Within r2SCAN+D3(BJ), ordered GeS0.25Se1.5Te0.25 (#156) (constrained to the Pt4SSe6Te lattice) is found to have a theoretical band gap of 0.00 eV.

Within AM05, Mo4TaNi (#65) is found to have a theoretical band gap of 0.00 eV.

Within rVV10, C3H3N7S3 (#2) (at 3 gigapascals) (remark: doubtful: the cell isn't fully relaxed) is found to have a theoretical band gap of 0.34 eV.

Within r²SCAN, InAu3Ni (#107) (at 5 gigapascals) is found to have a theoretical band gap of 0.00 eV.

Within M06-SX, Ru3Ta (#139) is found to have a theoretical band gap of 0.00 eV.

TaNb3Co4P4 (Pm) (+6.75% shear strain between [100] and [001]) was studied in r²SCAN, where its theoretical band gap equals 0.00 eV.

ordered Mg0.5Zn0.5S0.75Se0.25 (#160) was studied in HSE, where its theoretical band gap equals 2.91 eV.

Within HSE, AuCd6 (#148) (constrained to the Cd6Cu lattice) is found to have a theoretical band gap of 0.00 eV.

CClSb (I4mm) was studied in LDA, where its theoretical band gap equals 2.19 eV.

Ti2YLiO6 (#146) was studied in HSE, where its theoretical band gap equals 4.85 eV.

Within r²SCAN, Mn3V2Ti3 (#71) is found to have a theoretical band gap of 0.00 eV.

Within rVV10, C16H24Cl2N2O4 (#2) ((001) biaxial strain, ε = -1%) is found to have a theoretical band gap of 1.58 eV.

C7H8N4O (P21) was studied in LDA, where its theoretical band gap equals 3.41 eV.

Mg2Sn2PbTe5 (#107) (+1% [110] uniaxial strain) was studied in TASK, where its theoretical band gap equals 1.05 eV.

ordered AlSb0.5P0.5 (#122) was studied in HSE, where its theoretical band gap equals 1.35 eV.

SnZrV2Se8 (P2/m) (at 1 GPa) was studied in OFR2, where its theoretical band gap equals 0.00 eV.